First-principles data

r2SCAN+U gives CaCo(PO$_4$)$_2$ (space group No. 12) a N(E$_F$) of 0.25 per eV per atom.
r2SCAN gives V6Cr5Ni (space group Immm) a N(E$_F$) of 0.77 per eV per atom.